crystal & case & method & remark & result \\
\hline
O-deficient, Fe-doped monoclinic Hf$_{0.5}$Zr$_{0.5}$O$_{2}$ (P21/c), 18.8% of cation sites holding Fe and 4.69% of O sites empty for charge neutrality & zero stress, one Hf$_{13}$Zr$_{13}$Fe$_{6}$O$_{61}$ special quasirandom structure (SQS) & r2SCAN+rVV10 & an electronic state is unsure & mean Z* of Fe 3.61 e; mean Z* of Hf 5.16 e; mean Z* of Zr 5.27 e; mean Z* of O -2.58 e \\
monoclinic (P21/c) HfO2 with Fe on 12.5% of the cation sites and compensating vacancies on 3.12% of the O sites & stress-free, one quasi-random Hf28Fe4O62 cell & r2SCAN+rVV10 & - & mean Z* of Fe 3.65 e; mean Z* of Hf 5.13 e; mean Z* of O -2.55 e \\